With RPA@r2SCAN, we obtain for Si2SO3 (C2) an enthalpy of formation of -2.4 eV atom⁻¹. Calculations on the (1 0 0) facet of PtK2RbO4 (I-4m2) (6.3 Å thick film) with WC yield a work function φ of 3.7 eV.